* F/NiAl(110) with 26.0 F atoms nm⁻² adsorbed on the originally clean surface, reaction 1/2 F2(g) → F(surface), in-plane supercell area: 0.92 nm2: r2SCAN+rVV10 (remark: this method missed its lab check; a rebuilt layer, which a real surface needn't reach) mean reaction energy (from zero up to this coverage) -4.50 eV, mean reaction energy (from 17.3 per nm² up to this coverage) -4.57 eV
* H/AlN(10-10) with 6.5 H atoms nm⁻² adsorbed on the originally clean surface, reaction 1/2 H2(g) → H(surface), in-plane supercell area: 0.93 nm2: RPBE//r2SCAN+rVV10 (remark: not checked against measurements) mean reaction energy (from zero up to this coverage) -0.72 eV, mean reaction energy (from 4.3 per nm² up to this coverage) -0.60 eV
* Cl-covered Mo(110) at a coverage of 14.3 Cl atoms/nm², starting from the clean surface, reaction HCl(g) → Cl(surface) + 1/2 H2(g), in-plane supercell area: 0.84 nm2: rev-vdW-DF2//r2SCAN+rVV10 (remark: r2SCAN+rVV10 missed its lab check; a rebuilt layer, which a real surface needn't reach) mean reaction energy (from zero up to this coverage) -1.21 eV
* rearranged form of bare C54-TiSi2(001), after adsorbing 15.3 H per nm², reaction H(g) → H(surface), in-plane supercell area: 1.57 nm2: r2SCAN+rVV10 (remark: not checked against measurements; a rebuilt layer, which a real surface needn't reach) mean reaction energy (from zero up to this coverage) -2.52 eV
* initially bare rutile TiO2(110), after adsorbing 0.9 HF per nm², reaction HF(g) → HF(surface, split or whole), 1.15 nm² cell: rev-vdW-DF2//r2SCAN+rVV10 (remark: not checked against measurements; sensitive to the slab's thickness) mean reaction energy (from zero up to this coverage) -1.49 eV
* HCl/hydroxylated In2O3(111) (bixbyite, 0.6 HCl per nm² adsorbed on a surface with 3.4 bridging OH per nm²), reaction HCl(g) → HCl(surface, split or whole), in-plane supercell area: 1.78 nm2: RPBE//r2SCAN+rVV10 (remark: not checked against measurements; a rebuilt layer, which a real surface needn't reach) mean reaction energy (from zero up to this coverage) -1.39 eV
* rearranged configuration of clean monoclinic HfO2(001) after Br-for-O substitution (0.9 O nm⁻², 2 Br per O), reaction O(surface) + Br2(g) → 2 Br(surface) + 1/2 O2(g), in-plane supercell area: 1.05 nm2: RPBE//r2SCAN+rVV10 (remark: not checked against measurements) mean reaction energy (from zero up to this coverage) -0.62 eV
* Cl-covered Pt(110) at a coverage of 9.2 Cl atoms/nm², starting from the clean surface, reaction 1/2 Cl2(g) → Cl(surface), in-plane supercell area: 0.87 nm2: RPBE//r2SCAN+rVV10 (remark: r2SCAN+rVV10 missed its lab check; its electronic state is in doubt; r2SCAN+rVV10's magnetism here may be an artefact) mean reaction energy (from zero up to this coverage) -1.06 eV, mean reaction energy (from 6.9 per nm² up to this coverage) -0.33 eV
* initially bare Si(100), with buckled dimers (p(2×2)), after adsorbing 1.7 F per nm², reaction HF(g) → F(surface) + 1/2 H2(g), 1.18 nm² cell: HSE06//r2SCAN+rVV10 (remark: r2SCAN+rVV10 missed its lab check on metals) mean reaction energy (from zero up to this coverage) -1.86 eV
* H-covered Ir(100) at a coverage of 10.2 H atoms/nm², starting from the clean surface, reaction 1/2 H2(g) → H(surface), in-plane supercell area: 1.18 nm2: r2SCAN+rVV10 (remark: this method missed its lab check) mean reaction energy (from zero up to this coverage) -0.82 eV, mean reaction energy (from 6.8 per nm² up to this coverage) -0.85 eV
* initially clean Ge(100)-p(2×2) with buckled dimers after adsorption of 12.5 N atoms per nm², reaction 1/2 N2(g) → N(surface), in-plane supercell area: 1.28 nm2: rev-vdW-DF2//r2SCAN+rVV10 (remark: r2SCAN+rVV10 missed its lab check on metals; a rebuilt layer, which a real surface needn't reach) mean reaction energy (from zero up to this coverage) 0.11 eV, mean reaction energy (from 9.4 per nm² up to this coverage) -0.07 eV
* hydroxylated α-Al2O3(0001) at 15.3 bridging OH per 100 Å², after replacing 10.2 OH per 100 Å² by F, reaction OH(surface) + 1/2 F2(g) → F(surface) + 1/2 O2(g) + 1/2 H2(g), in-plane supercell area: 1.37 nm2: rev-vdW-DF2//r2SCAN+rVV10 (remark: not checked against measurements) mean reaction energy (from zero up to this coverage) -0.80 eV